Calculated properties

CaSc2Pt3 (No. 123)
functional: HSE06
remark: doubtful: it includes the strain energy of another functional's geometry
formation energy: -1.3 eV/atom

HfZr2S2Te2Se2 (No. 8)
functional: r²SCAN+D3(BJ)
formation energy: -1.5 eV/atom

Sr2GdNbO6 (No. 14)
functional: PBEsol
formation energy: -3.2 eV/atom

Y6SiTe3S2 (No. 12)
functional: r²SCAN+SOC
remark: doubtful: it includes the strain energy of another functional's geometry
formation energy: -1.8 eV/atom

Sc5As4S (No. 87)
functional: HSE06
remark: doubtful: it includes the strain energy of another functional's geometry
formation energy: -1.7 eV/atom

Ta6Al7 (No. 166)
functional: HSE06
remark: doubtful: it includes the strain energy of another functional's geometry
formation energy: -0.3 eV/atom

Ru2PtNiAl4 (No. 166)
functional: HSE06
remark: doubtful: it includes the strain energy of another functional's geometry
formation energy: -1.0 eV/atom

TaV3Fe4P4 (Pm)
functional: MS1
remark: doubtful: it includes the strain energy of another functional's geometry
formation energy: -0.7 eV/atom

HgIn2PbI3Cl (No. 8)
functional: PBEsol
formation energy: -0.6 eV/atom

hexagonal YH3O3
functional: LDA
formation energy: -2.4 eV/atom
observed: formation enthalpy = -1413 kJ/mol (298 K)

RhAl6Ge2 (No. 189)
functional: HSE06
remark: doubtful: it includes the strain energy of another functional's geometry
formation energy: -0.3 eV/atom

W2S3Se (No. 10)
functional: rev-vdW-DF2
formation energy: -0.9 eV/atom

HfZr2Ru3Co3Al3 (No. 44)
functional: HSE06
formation energy: -0.7 eV/atom

Ni8Al (I4/mmm)
functional: PBEsol
formation energy: -0.2 eV/atom

CdHg2SeTe2 (Cmc21)
functional: r²SCAN+SOC
remark: doubtful: it includes the strain energy of another functional's geometry
formation energy: -0.4 eV/atom

Li2BaSiSTeSe2 (No. 8)
functional: r2SCAN
formation energy: -1.4 eV/atom

TaV4S8 (No. 12)
functional: PBEsol
remark: doubtful: it relaxed to a cell whose proportions differ from the given one's by over 8%
formation energy: -1.0 eV/atom

Zr2IrP (No. 11)
functional: rev-vdW-DF2
remark: doubtful: it includes the strain energy of another functional's geometry
formation energy: -1.1 eV/atom

LaHfAs2 (No. 166)
functional: PBEsol
formation energy: -1.3 eV/atom

CdPbP2 (No. 122)
functional: PBEsol
formation energy: 0.1 eV/atom

Hf6VSb2 (No. 189)
functional: PBEsol
formation energy: -0.4 eV/atom

TaW5Au2 (No. 115)
functional: r²SCAN+SOC
remark: doubtful: it includes the strain energy of another functional's geometry
formation energy: 0.3 eV/atom

Hf4ZrS4Se6 (No. 8)
functional: optB88-vdW
remark: doubtful: it includes the strain energy of another functional's geometry
formation energy: -1.6 eV/atom

brownmillerite Ca2Al2O5
functional: MACE-MPA-0+D3(BJ) (machine-learned potential)
formation energy: -3.3 eV/atom
observed: Ca2Al2O5 (phase not stated): formation enthalpy = -704 kcal/mol (298 K)